Within HSE06+D3, Al2TeSe2 [Imm2] is found to have a net magnetization of 0.00 μ_B/atom.

a ZrNiP(10$\bar{1}$1) slab [No. 187] was studied in PET-MAD, on a structure that it relaxed and DFT didn't, where its N adsorption energy from a machine-learned potential (structure relaxed with the same potential) equals -1.86 eV.

Within VASP (PBEsol), strained SiC:N with N_N = 3×10¹³ cm⁻³ and ε = +0.15% (remark: the next with an even envelope) is found to have a separation from the next energy level of 22.3 meV.

Within DFT (r2SCAN), rock salt SrS [No. 225] is found to have a calculated direct gap E$_g$^dir of 3.39 eV. Experimentally, it has a smallest direct gap of 4.83 eV (NaCl structure, 2 K, at X).

Within DFT (r2SCAN), Mg$_2$Mo$_3$O$_8$ [No. 160] is found to have a ρ of 5.23 g/cm3 and an energy of cohesion of 5.65 eV/atom.

Within r²SCAN+rVV10, PtAu [No. 166] is found to have a ρ of 20.25 g/cm3, a ΔE vs. competing phases of 23 meV/atom, an energy of cohesion of 4.94 eV/atom and a density of states at the Fermi level of 0.47 per eV per atom.

Within DFT (r2SCAN), EuBeAsF [No. 166] is found to have a net magnetization of 1.75 μ_B/atom.

Within DFT (r2SCAN), LiScMg$_2$ [No. 225] is found to have a volume per atom of 22.0 Å³ per atom.

a Bi$_2$Pd$_2$Pt$_7$Te$_6$(0001) slab [No. 160] was studied in r²SCAN+rVV10, where its specific surface energy equals 0.56 J/m2.

V3B4As [P-6m2] was studied in DFT (r2SCAN), where its net magnetization equals 0.00 μ_B/atom.

Within HSE06+D3, ScGaCO [No. 160] is found to have a volume per atom of 11.7 Å³ per atom.

Within our DFT code (PBEsol), SiO2: α-quartz with 1 N and 3 O added, in charge state −1, structure 547f83 is found to have an energy relative to the initial configuration of -7.80 eV.

EuSiF$_6$ [No. 166] was studied in DFT (r2SCAN), where its heat of formation equals -3.75 eV/atom.

Within DFT (r2SCAN), Dy$_2$CrGeO$_8$ [No. 119] is found to have a heat of formation of -2.79 eV/atom.

Within our DFT code (r²SCAN), MoS$_2$:Ta ([Ta] = 10^20.5 cm⁻³, growth temperature 1100 °C, anion share 0.9) (remark: an upper limit) is found to have a base-10 logarithm of the compensating charge per cubic centimeter of 12.

Within hybrid DFT (HSE06), ZnBe$_2$N$_2$ [No. 164] is found to have a calculated direct gap E$_g$^dir of 5.11 eV, a ρ of 4.85 g/cm3 and a ΔE vs. competing phases of 102 meV/atom.